Calculated properties

DFT (PBEsol) predicts that decohesion between adjacent (110) planes in Fe (Im3̄m) (cut between atomic planes 1.97 Å apart) has a density of broken bonds of 72.8 per nm² and a longitudinal elastic stiffness along the plane's normal of 386 GPa.

rev-vdW-DF2 predicts that the band of the O-H stretch of hydrogen-bonded OH bonded to Mo and Si (one mode per cell) at the reacting site before the step O-H* + O-MoCl4* → (O)2MoCl3* + HCl (earlier: MoCl5 binds at O-H and loses Cl as HCl) on a-SiO₂ surface at a coverage of 4.1 OH/nm² (1.5 nm² cell) (remark: one small patch, and a learned potential made the glass) has a mean length of the stretching bonds of 1.004 Å.